Simulation summary

Compound & Case & Theory & Remark & log₁₀ k₊ (k₊ in s⁻¹) at 125 °C & log₁₀ k₊ (k₊ in s⁻¹) at 400 °C \\
\hline
Si dangling bond (backed by one Ge, one O and one Si) near the interface of HfO$_2$/SiO$_2$ on Si$_{0.5}$Ge$_{0.5}$(001) strained to Si & 0.4 Å into the Si0.5Ge0.5 from interface 4, the lower (001) face of Si0.5Ge0.5 against SiO2, total charge 0, reaction: among the atoms of Si• + HF, a step that breaks Hf-F and forms Si-F & r2SCAN + transition-state theory with a kT/h prefactor & one path at one site in one model; a more direct path may be much lower; the reactants have a lower arrangement; not checked against measurements & -7.7 & 0.9 \\